Computed values

compound & symmetry & theory & undoped Seebeck coefficient with scattering by density of states (600 K) [μV/K] & undoped Seebeck coefficient with scattering by density of states (900 K) [μV/K] \\
\hline
CdZnTe2 & Cm & r2SCAN+SOC & -1009 & -676 \\